Computed values

- Zn₂Ge₃O₈ [C2/m, no. 12]: rigid-ion Morse (force field) G_Hill 62.40 GPa, VRH Young's modulus 166.2 GPa, isotropic Poisson ratio (VRH) 0.332, longitudinal acoustic velocity (polycrystalline average) 6.506 km/s, shear sound speed (polycrystalline) 3.264 km/s, θ_D from the mean sound velocity 499.4 K
- W₂Ni [I4/mcm, no. 140]: EAM (force field) G_Hill 152.7 GPa, VRH Young's modulus 390.3 GPa, elastic stiffness coefficient c11 498.0 GPa, elastic stiffness coefficient c12 228.7 GPa, elastic stiffness coefficient c13 193.3 GPa, elastic stiffness coefficient c33 428.5 GPa
- Ag₄Zn₂Si₂Se₇S [P1, no. 1]: DFT (PBEsol) G_Hill 18.69 GPa, VRH Young's modulus 50.82 GPa, highest Γ-point phonon frequency of the simulation cell 463.2 cm-1, formation energy referenced to the Pc phases of Ag₂ZnSiS₄ and Ag₂ZnSiSe₄ -0.062 meV atom⁻¹, isotropic Poisson ratio (VRH) 0.359, longitudinal acoustic velocity (polycrystalline average) 3.966 km/s
- NbNi₂ [Cmcm, no. 63]: SevenNet-0 (machine-learned potential) G_Hill 36.50 GPa, VRH Young's modulus 103.3 GPa, isotropic Poisson ratio (VRH) 0.415, longitudinal acoustic velocity (polycrystalline average) 5.316 km/s, shear sound speed (polycrystalline) 2.024 km/s, θ_D from the mean sound velocity 290.2 K
- LaHfN₂ [R3̄m, no. 166]: PET-OMAD-S (machine-learned potential) G_Hill 93.89 GPa, VRH Young's modulus 239.2 GPa, elastic stiffness coefficient c11 282.7 GPa, elastic stiffness coefficient c12 100.7 GPa, elastic stiffness coefficient c13 128.1 GPa, elastic stiffness coefficient c33 315.9 GPa
- Hf₂Mn [I4/mmm, no. 139]: PET-OMat-S (machine-learned potential) G_Hill 27.12 GPa, VRH Young's modulus 75.47 GPa, elastic stiffness coefficient c11 228.7 GPa, elastic stiffness coefficient c12 69.90 GPa, elastic stiffness coefficient c13 76.13 GPa, elastic stiffness coefficient c33 156.2 GPa
- Cd₂Zn₃SSe₄ [Cm, no. 8]: MACE-MPA-0 (machine-learned potential) G_Hill 20.01 GPa, VRH Young's modulus 53.02 GPa, highest Γ-point phonon frequency of the simulation cell 280.6 cm-1, isotropic Poisson ratio (VRH) 0.325, longitudinal acoustic velocity (polycrystalline average) 3.912 km/s, shear sound speed (polycrystalline) 1.994 km/s
- marcasite-type FeSe2 [Pnnm], at 2 GPa: r2SCAN meta-GGA G_Hill 105.7 GPa, VRH Young's modulus 251.7 GPa, isotropic Poisson ratio (VRH) 0.190, longitudinal acoustic velocity (polycrystalline average) 6.150 km/s, shear sound speed (polycrystalline) 3.803 km/s
- MgLaPt2P2 [P-3m1]: PET-OMat-S (machine-learned potential) G_Hill 23.87 GPa, VRH Young's modulus 66.58 GPa, elastic stiffness coefficient c11 201.5 GPa, elastic stiffness coefficient c12 125.4 GPa, elastic stiffness coefficient c13 71.00 GPa, elastic stiffness coefficient c33 102.8 GPa
- Ti₆RhTe₂ [P6̄2m, no. 189]: PET-OMat-S (machine-learned potential) G_Hill 41.65 GPa, VRH Young's modulus 111.2 GPa, elastic stiffness coefficient c11 169.6 GPa, elastic stiffness coefficient c12 87.56 GPa, elastic stiffness coefficient c13 92.08 GPa, elastic stiffness coefficient c33 136.8 GPa
- MgPd₃Cu₂ [P3̄m1, no. 164]: PET-OMat-S (machine-learned potential) G_Hill 45.96 GPa, VRH Young's modulus 123.4 GPa, elastic stiffness coefficient c11 223.2 GPa, elastic stiffness coefficient c12 96.71 GPa, elastic stiffness coefficient c13 73.48 GPa, elastic stiffness coefficient c33 241.2 GPa
- Ca₂Cu₃Ga [Cm, no. 8]: PET-OMat-S (machine-learned potential) G_Hill 23.39 GPa, VRH Young's modulus 61.76 GPa, isotropic Poisson ratio (VRH) 0.320, longitudinal acoustic velocity (polycrystalline average) 4.256 km/s, shear sound speed (polycrystalline) 2.189 km/s, θ_D from the mean sound velocity 272.1 K